With DFT-r2SCAN, we obtain for a (221)-oriented Tl₄Al₃Ge₃O₁₂F surface in P4̄3n, no. 218 (remark: perhaps lowered by a distortion) a surface energy of 1.0 J/m². With DFT-r2SCAN, we obtain for a (011̄5)-oriented Mo₂Tc₂C surface in R3̄m, no. 166 a work function of 4.6 eV. With r2SCAN+U, we obtain for K₄HgNiO₄ in I4₁/amd, no. 141 a density of 3.91 g/cm³ and an energy above competing phases of -1 meV/atom. Calculations on RaSi4O9 in P321 with DFT-HSE06 yield a calculated band gap of 6.3 eV. With Boltzmann equation in r2SCAN, we obtain for LaB₃O₆ in R3, no. 146 (temperature: 300) a mean lattice thermal conductivity in r2SCAN at 300 K of 16.1 W/(m K), a lattice thermal conductivity in its worst direction at 300 K by the Boltzmann equation in r2SCAN of 15.76 W/(m K), a ratio of the best direction's lattice thermal conductivity to the worst's at 300 K by the Boltzmann equation in r2SCAN of 1.07, a mean width of the phonons, as a share of their frequency, at 300 K by the Boltzmann equation in r2SCAN of 0.75 % and a share of the lattice thermal conductivity that is tunnelling between modes at 300 K by the Boltzmann equation in r2SCAN of 1.04 %. Calculations on the (01-15) surface of Sb8Se3 in R-3m with r2SCAN+D4 yield a work function of 4.3 eV. With r2SCAN+rVV10, we obtain for Ba3AsN in Pnma a calculated band gap of 0.5 eV. Calculations on a (211)-oriented TaV₂ Laves phase surface in Fd3̄m, no. 227 with r2SCAN+rVV10 yield a surface energy of 3.3 J/m². With the Boltzmann equation for a metal (r2SCAN, scaled by Ziman's formula, with PBEsol's spin-orbit correction), we obtain for Hf₂ZrB₄ in Immm, no. 71 (spin-orbit: if heavy) a phonon-limited resistivity at 77 K by Ziman's formula in r2SCAN, with any correction for spin-orbit coupling of 1.50 μΩ cm. Calculations on a (332)-oriented Ni₂B surface in I4/mcm, no. 140 (treated as non-magnetic) with DFT-r2SCAN yield a work function of 5.1 eV. With DFT-r2SCAN, we obtain for ScRh₂Ga₉ in I4/m, no. 87 a density of 7.03 g/cm³, an energy above competing phases of 112 meV/atom, a cohesive energy of 3.76 eV/atom and a states at Fermi level of 0.43 per eV per atom. Calculations on Na3Li3As2 in P-3m1 with DFT-r2SCAN yield a volume of 20 Å³ per atom. With DFT-r2SCAN, we obtain for YbCuZn₂ in Cmcm, no. 63 a magnetic moment of 0.0 μB per atom. Calculations on FeIrO₂ in R3̄m, no. 166 with r2SCAN+U yield a magnetic moment of 1.1 μB per atom. With DFT-r2SCAN, we obtain for Cs4BiSb3 in P21 a volume of 49 Å³ per atom. With r2SCAN+rVV10, we obtain for HgSnS in P2₁/m, no. 11 a magnetic moment of 0.0 μB per atom.